| crystal | symmetry | system | method | remark | result |
|---|---|---|---|---|---|
| MoH2 adsorbed on Mo/Si-terminated tetragonal MoSi2(110) | - | - | RPBE//rev-vdW-DF2 | the same calculation in rev-vdW-DF2 missed its lab check | ΔE_form with Mo(s) and H2(g) as reference states 0.50 eV |
| vacant O site near the boundary between non-crystalline Al2O3 and non-crystalline InGaZnO4 | - | 5.1 Å into the amorphous Al2O3 from interface 1, total charge +1, reaction: H in the O vacancy → the vacancy + H on a nearby anion | HISS + transition-state theory with a kT/h prefactor | one path at one site in one model; not checked against measurements | log10 kf (kf in s⁻¹, ZPE-corrected) at 125 °C -18.9; log10 kf (kf in s⁻¹, ZPE-corrected) at 400 °C -5.7; log10 of the ZPE-corrected reverse rate constant in s⁻¹ at 125 °C 5.7; log10 of the ZPE-corrected reverse rate constant in s⁻¹ at 400 °C 8.9 |
| gas-phase dissociative ionization e⁻ + HfCpBr2 → HfBr2⁺ + Cp + 2 e⁻ | - | - | PBE0-D3(BJ)//ωB97X-D3(BJ) | not checked against measurements | thermochemical threshold Eth(0 K) 12.02 eV |
| β-trisilicon tetranitride | - | substitutional Ca on the Si site | r2SCAN with HSE06 band edges | a further charge may be stable | maximum stable charge state, q_max 0.00 e; lowest thermodynamically stable charge state -2 e |
| the reaction CH3CH(CH3)CH3* → CH3CH(CH2)CH3* + H* on Al-terminated Al3Ti(110) | - | - | rev-vdW-DF2 | this method missed its lab check | activation energy from the adsorbed reactant 1.69 eV; saddle-point energy with respect to the gaseous reactant 1.35 eV |
| CH3C(O)NCH(ads) → CH3C(O)NC(ads) + H(ads) on the Co(0001) surface | - | - | harmonic transition-state theory on RPBE//rev-vdW-DF2 | - | base-10 logarithm of the forward reaction rate constant in s⁻¹ at 200 °C 11.6; base-10 logarithm of the forward reaction rate constant in s⁻¹ at 300 °C 12.0; base-10 logarithm of the forward reaction rate constant in s⁻¹ at 400 °C 12.2; 300 °C reverse rate constant per site at unit coverages, log10(k/s⁻¹) 6.7 |
| oxygen-deficient wurtzite Zn0.67Mg0.33O (6.25% of O sites vacant, no charge compensation) | - | stress-free, one Zn32Mg16O45 SQS, homogeneous ferroelectric reversal along the path through the layered-hexagonal nonpolar reference | DFT (LDA) | the same calculation in r2SCAN+rVV10 missed its lab check; real films switch at far lower fields | Ec (intrinsic, max. path slope, forward) 12.2 MV/cm; ideal coercive field from the steepest point of the switching energy profile, backward 12.4 MV/cm |
| gas-phase dissociation SiH2(NMe2)2⁺ → SiH2(NMe2)⁺ + NMe2 | - | - | ωB97M-V//ωB97X-D3(BJ) | not checked against measurements | reaction energy for dissociation at 0 K 2.50 eV |
| SiO2-capped hcp Ru(10-11) with a thin, melt-quenched cap | - | 40 at./nm² overlayer, 2-sample average, termination with as-cut d12 = 0.34 Å, surface cell A = 105 Å² | DFT-r2SCAN | a learned potential made the layer | avg. Ru-O bond length, deposit–substrate 2.16 angstrom; avg. Ru-Si bond length, deposit–substrate 2.62 angstrom |
| silicon dangling bond with one germanium and two silicon neighbors close to the interface of nitrided SiO2 on Si0.75Ge0.25(110) coherently strained to silicon | - | 0.6 Å into the Si0.75Ge0.25 from interface 1, total charge 0, reaction: Si• + H2 → Si-H + H | RPBE | one path at one site in one model; the released atom ends up bonded, not free; the same calculation in HSE06 missed its lab check | activation energy of the forward reaction 1.00 eV; Ea,rev 0.72 eV; reaction energy 0.29 eV |
| N_O in amorphous In-Zn oxide (In:Zn = 1:2) | - | nearest neighbors of the original O atom: Zn (2.00 Å), In (2.08 Å), Zn (2.09 Å), In (2.09 Å) | DFT-r2SCAN | a learned potential made the glass; not checked against measurements, and a related check on crystals missed; a single hole may be bound too weakly; one site in one model; may include the glass's own relaxation; includes a lasting rearrangement of the glass | transition level ε(+1/0) measured down from the CBM 0.05 eV; transition level ε(0/−1) measured down from the CBM 0.31 eV; transition level ε(+1/0) measured from the VBM 0.94 eV; transition level ε(0/−1) measured from the VBM 0.68 eV |
| TiSi (titanium monosilicide) | Pnma | free-standing (001) slab, 1.25 nm thick,, 20 atomic layers thick, both Si/Ti surface layers 1.13 Å above the subsurface Si/Ti layer as cut | PBEsol on rescaled r2SCAN geometries | this method missed its lab check on elements' work functions | Φ 3.97 eV |